Computed values

Calculations on Co-site Fe (site 2 of 2) in tetragonal Ti2IrCo2PtAl2 (P-4m2) (with 25% iron) with PBEsol+DMFT yield a maximum long-time d-shell magnetic moment in the paramagnetic phase of 0.960 μ_B and a maximum short-time (τ = 0) d-shell moment of 1.889 μ_B.
Calculations on monoclinic vanadyl molybdate (Cm) with DFT (PBEsol) (remark: without LO-TO splitting) yield a highest-frequency Γ mode without LO–TO splitting of 881 cm-1.
With r2SCAN meta-GGA, we obtain for a neutral Ba-site vacancy (site 2 of 2) in trigonal Ba3MgFe2O9 (P-3m1) (cell size N_atoms = 30) (remark: doubtful: the moment doesn't fit the electron count, so bands are partly filled on this k-mesh) a M_tot per cell of 0.800 μ_B and a highest spin moment of any atom of 2.236 μ_B.
With PET-OMat-S (machine-learned potential), we obtain for orthorhombic Pb4Se3Te (Fmmm) a cell volume per atom of 31 Å3/atom.
With r²SCAN+rVV10, we obtain for O-site P (site 3 of 4) in orthorhombic La3AlO6 (Cmc2_1) (on 1 of 24 sublattice sites) a M_tot per cell of 1 μ_B and a highest spin moment of any atom of 0.406 μ_B.
Calculations on Zr5Sn3Si (P63/mcm) with HISS yield an electronic DOS in a window of about ±0.4 eV centered on the Fermi energy of 0.436 states/eV per atom.
Calculations on orthorhombic CdZn4Se4Te (Imm2) with HSE06 hybrid DFT yield a calculated bandgap of 1.6 eV.
With PET-MAD-S 1.6 (machine-learned potential), we obtain for Mg-site Pb in magnesium aluminium oxide spinel (on 1 of 8 sublattice sites) an energy of substitution of 6.4 eV.
With r²SCAN+rVV10, we obtain for ζ′-Au5Sn an electronic DOS in a window of about ±0.4 eV centered on the Fermi energy of 0.272 states/eV per atom.
With r2SCAN meta-GGA, we obtain for Pd substituting for Au in CaY2Au2CuIn3 (Cm) (1 in 6) an energy of substitution of 0.0 eV.
With SG4, we obtain for Zr-site Ta in hexagonal zirconium monotelluride (P-6m2) (on 1 of 18 sublattice sites) an electronic DOS in a window of about ±0.4 eV centered on the Fermi energy of 0.360 states/eV per atom.
With HSE06 hybrid DFT, we obtain for a (001)-oriented surface of orthorhombic ScPtGe (Pnma) (3.7 Å thin film) an electronic DOS in a window of about ±0.2 eV centered on the Fermi energy of 0.493 states/eV per atom.